According to r2SCAN meta-GGA, HfZrAsP (P63mc) has a lightness (L*) of 74, a CIELAB a* of -1, a b* coordinate in CIELAB colour space of 4 and a C* of 4.

According to r2SCAN meta-GGA, Y2GaSi3 (Imm2) has an absorptive part of the interband relative permittivity at 0.5 eV of 76, an absorptive part of the interband relative permittivity at 0.75 eV of 40, an absorptive part of the interband relative permittivity at 1 eV of 33, an absorptive part of the interband relative permittivity at 1.25 eV of 29, an absorptive part of the interband relative permittivity at 1.5 eV of 23 and an absorptive part of the interband relative permittivity at 2 eV of 20.

At the r²SCAN+rVV10 level, Ba4BiAsCl2 (P2/m) shows an energy spacing of the two uppermost valence bands of 0.17 eV.

At the r²SCAN shifted to the HSE06 gap level, SrLaCuGaO5 (Cc) shows a long-wavelength limit of the optical refractive index n∞ of 2.00, an electronic dielectric constant of 3.99, an index of refraction at 589 nm of 2.07, an optical anisotropy Δn in the long-wavelength limit of 0.185, a birefringence at 589 nm of 0.250 and a Vd of 17.